Computed values

orthorhombic Rb2HfH6 (Ama2); r2SCAN meta-GGA; d_NN(Hf–H): 1.91 Å; nearest-neighbour H–H distance: 2.10 Å; d_NN(Rb–H): 2.71 Å
monoclinic La4Ru2Au (Cc); r2SCAN meta-GGA; d_NN(La–Ru): 2.49 Å; d_NN(Ru–Au): 2.95 Å
hexagonal Ba2Zn6Ga3 (P-62m); r2SCAN meta-GGA; nearest-neighbour Zn–Zn distance: 2.52 Å; d_NN(Zn–Ga): 2.54 Å; d_NN(Ba–Ga): 3.38 Å
Ni14AlSb (P4/mmm); r2SCAN meta-GGA; nearest-neighbour Ni–Ni distance: 2.43 Å; d_NN(Ni–Al): 2.52 Å; d_NN(Ni–Sb): 2.52 Å
triclinic SeF (P1); r2SCAN+rVV10; d_NN(Se–F): 1.70 Å; nearest-neighbour Se–Se distance: 2.33 Å
orthorhombic TmRhAl (Pnma); r2SCAN meta-GGA; d_NN(Rh–Al): 2.57 Å; d_NN(Tm–Rh): 2.83 Å
cubic SrIrSi (P2_13); r2SCAN meta-GGA; d_NN(Ir–Si): 2.33 Å; d_NN(Sr–Ir): 3.05 Å
Pb2CdCl6 (Pnnm); r2SCAN+rVV10; d_NN(Cd–Cl): 2.64 Å; d_NN(Pb–Cl): 2.87 Å